First-principles data

1. (100) distorted-rutile NbO2 surface (I41/a), O-terminated, with O and Nb beneath, from the bulk band edges: HSE06 valence band maximum below the vacuum level 5.08 eV